Computed values

compound, symmetry, system, functional, remark, mass-weighted displacement ΔQ between the charge states (-1/-2) [amu^½ Å], largest displacement of an atom between the charge states (-1/-2) [Å]
4H-carborundum, P6_3mc, "O in an interstitial position, net spin 1 μB at charge -1 and 0 μB at charge -2, in a metastable form at charge -1", DD-r2SCAN, one charge is never the lowest (negative U), 1.46, 0.22